DFT results

HSE06 run on beta-SiC, B–B defect pair (B(C)–B(C)), 3C polytype, charge +1, spin 1/2, about Cs symmetry, nucleus: C with 4 Si at 1.85 to 1.89 Å, 3.01 Å from the atom with the most spin (remark: probably depends on the cell's size) finished: isotropic ¹³C hyperfine coupling a = 5.29 MHz, axial ¹³C hyperfine coupling b (A∥ = a + 2b) = 3.78 MHz, net spin on the atom (in its Voronoi cell) = 0.036 electrons, net s spin on the atom (in its PAW sphere) = 0.001 electrons, net p spin on the atom (in its PAW sphere) = 0.023 electrons
PBEsol on HSE06 geometries run on β-Si₃N₄, Hf–C defect pair (Hf(Si)–C(Si)), charge -3, spin 1/2, about C1 symmetry, nucleus: C with 2 N at 1.38 to 1.42 Å and 1 Si at 1.93 Å, part of the defect and with the most spin finished: isotropic ¹³C hyperfine coupling a = 50.0 MHz, axial ¹³C hyperfine coupling b (A∥ = a + 2b) = 45.5 MHz, net spin on the atom (in its Voronoi cell) = 0.437 electrons
PBEsol on HSE06 geometries run on cubic diamond (C), Si–Mg defect pair (Si(C)–Mg(C)), charge -1, spin 1/2, about Cs symmetry, nucleus: C with 4 C at 1.51 to 1.55 Å, 4.41 Å from the atom with the most spin, mean of 2 alike finished: isotropic ¹³C hyperfine coupling a = 13.8 MHz, axial ¹³C hyperfine coupling b (A∥ = a + 2b) = 0.98 MHz, net spin on the atom (in its Voronoi cell) = 0.012 electrons
r2SCAN on HSE06 geometries run on alpha-quartz SiO2 [P3221], C on Si's site next to S on O's site, charge +1, spin 1/2, about C1 symmetry, nucleus: C with 3 O at 1.28 Å, part of the defect, 2.71 Å from the atom with the most spin (remark: in a test radical the isotropic part was over 25% off the all-electron value) finished: isotropic ¹³C hyperfine coupling a = -0.03 MHz, axial ¹³C hyperfine coupling b (A∥ = a + 2b) = 0.57 MHz